Compound & Method & Remark & Common logarithm of the desorption rate coefficient k$_{des}$ in s⁻¹ at 200 °C & Common logarithm of the desorption rate coefficient k$_{des}$ in s⁻¹ at 300 °C & Common logarithm of the desorption rate coefficient k$_{des}$ in s⁻¹ at 400 °C \\
\hline
SiH$_2$F$_2$ adsorbed on the Mo(321) surface & detailed balance with unit sticking on rev-vdW-DF2 & this method missed its lab check on binding energies; some starts fell apart, so it may be short-lived & -5.1 & -1.4 & 1.2 \\